Calculated properties

1. ScCm₂TaO₇ (Imma): r2SCAN spacing between the uppermost valence band and the next one of like spin 0.23 eV
2. Cd₃NpO₆ (R-3): r2SCAN spacing between the uppermost valence band and the next one of like spin 0.46 eV, energy spacing ΔE between the α- and β-spin valence-band tops 0.12 eV
3. Na₃Ca₂RuO₆ (C2/m): r2SCAN spacing between the uppermost valence band and the next one of like spin 0.06 eV
4. CaCoCl₄ (Cmcm): r2SCAN+U+rVV10 spacing between the uppermost valence band and the next one of like spin 0.03 eV
5. monoclinic EuI₂: r2SCAN+rVV10 spacing between the uppermost valence band and the next one of like spin 0.00 eV, energy spacing ΔE between the α- and β-spin valence-band tops 2.35 eV
6. C₂₀H₃₂CoN₁₀O₈ (P-1): r2SCAN+rVV10 spacing between the uppermost valence band and the next one of like spin 0.06 eV, energy spacing ΔE between the α- and β-spin valence-band tops 0.23 eV
7. PuSbCl6 (R-3): r2SCAN+rVV10 spacing between the uppermost valence band and the next one of like spin 0.08 eV, energy spacing ΔE between the α- and β-spin valence-band tops 1.21 eV
8. RbZnPuF₆ (Imma): r2SCAN spacing between the uppermost valence band and the next one of like spin 0.00 eV, energy spacing ΔE between the α- and β-spin valence-band tops 2.92 eV
9. K2PbUSe4 (P2/m): r2SCAN+rVV10 spacing between the uppermost valence band and the next one of like spin 0.30 eV
10. NiPdF₆ (Fm-3m): r2SCAN+U spacing between the uppermost valence band and the next one of like spin 0.00 eV
11. CsRbNiCl4 (P21/m): r2SCAN+U+rVV10 spacing between the uppermost valence band and the next one of like spin 0.05 eV
12. Ba₃CuNb₂O₉ (C2/m): r2SCAN spacing between the uppermost valence band and the next one of like spin 0.47 eV
13. CsTl2WCl8 (P2/m): r2SCAN+U+rVV10 spacing between the uppermost valence band and the next one of like spin 0.14 eV
14. PbCu₃TeO₇ (Pnma): r2SCAN spacing between the uppermost valence band and the next one of like spin 0.00 eV
15. Sr₃CaNi₂W₂O₁₂ (P1): r2SCAN+U spacing between the uppermost valence band and the next one of like spin 0.02 eV
16. Li₄Np₃Se₈ (R-3m): r2SCAN+rVV10 spacing between the uppermost valence band and the next one of like spin 0.02 eV